DFT results

## LuTlTe2 [R-3m, No. 166], holes
r2SCAN + spin-orbit coupling results
remark: The undoped crystal's own electrons and holes change the coefficient by 10 μV/K or more up to 10¹⁸ per cm³ at 900 K, and the second set's often at heavier doping and lower temperature too. Those values hang on the gap, and on giving electrons and holes the same relaxation time. r2SCAN usually makes a gap too narrow. HSE06 gives these bands a gap of 0.79 eV
largest ratio of power factor to scattering time at 300 K: 1.8 ×10¹⁰ W/(m K² s)
largest ratio of power factor to scattering time at 600 K: 4.9 ×10¹⁰ W/(m K² s)
largest ratio of power factor to scattering time at 900 K: 8.9 ×10¹⁰ W/(m K² s)

## InF2 [C2/c, No. 15], holes
r2SCAN + spin-orbit coupling results
largest ratio of power factor to scattering time at 300 K: 8.4 ×10¹⁰ W/(m K² s)
largest ratio of power factor to scattering time at 600 K: 17 ×10¹⁰ W/(m K² s)
largest ratio of power factor to scattering time at 900 K: 25 ×10¹⁰ W/(m K² s)

## strontium zincate (SrZnO2) [Pnma, No. 62], holes
r2SCAN + spin-orbit coupling results
largest ratio of power factor to scattering time at 300 K: 18 ×10¹⁰ W/(m K² s)
largest ratio of power factor to scattering time at 600 K: 35 ×10¹⁰ W/(m K² s)
largest ratio of power factor to scattering time at 900 K: 50 ×10¹⁰ W/(m K² s)

## zinc gallium telluride (ZnGa2Te4) [P-42m, No. 111], electrons in the conduction band
HSE06 + spin-orbit coupling results
maximum power factor divided by relaxation time at 300 K with a Seebeck coefficient magnitude of at least 100 μV/K: 6.5 ×10¹⁰ W/(m K² s)